SiO₂(101) (α-cristobalite, OSiMe3: 2.4 nm⁻², OH: 2.4 nm⁻²), surface Si atom (bonded to O and 2 C, and to O of the adsorbate; 1.2 Å below the adsorbate-free surface's top heavy atom) beside reacted O3 (turned into CH3O3 (with CH3 from the slab, on Si)), coverage 0.61 per nm² | r²SCAN on r²SCAN+rVV10 geometries (remark: one of several forms of this termination; other products may be lower) | Bader effective charge of silicon in the ground state: 2.99 e | Bader charge on core-ionised Si, counting the hole's positive charge: 2.54 e
(2×1)-reconstructed Si(100) surface with each dimer atom capped by one Cl, surface Si atom (bonded to 3 Si, and to C of the adsorbate; 1.8 Å below the adsorbate-free surface's top heavy atom) beside reacted 3-hexyne (turned into C6H10Cl (with Cl from the slab, on Si)), coverage 0.85 per nm² | r²SCAN on r²SCAN+rVV10 geometries (remark: other products may be lower) | Bader effective charge of silicon in the ground state: 0.87 e | Bader charge on core-ionised Si, counting the hole's positive charge: -0.55 e